Computed values

crystal  case  functional  remark  ²H NMR quadrupolar coupling parameter C_Q [MHz]  quadrupolar asymmetry
amorphous InGaZnO4 of low density (5.53 g/cm³)  H atom (of a hydroxyl; nearest O at 0.976 and 2.13 Å; its O has Ga at 1.95 Å (which has 4 O), Ga at 2.17 Å (5 O), Zn at 2.20 Å (5 O)) at interstitial H (charge +1; as a hydroxyl; nearest metals Ga at 2.4 Å, Ga at 2.6 Å, Zn at 2.6 Å, Zn at 2.9 Å and Ga at 3.0 Å)  DFT-r2SCAN  such values missed their lab check, which had only other elements; a learned potential made the glass  0.268  0.04